GaBPAs (space group R3m), +1.2% biaxial strain in the (0001) plane by PET-MAD-S 1.6 (machine-learned potential) => lowest optical phonon frequency at Γ (imaginary shown as negative) 105.2 cm⁻¹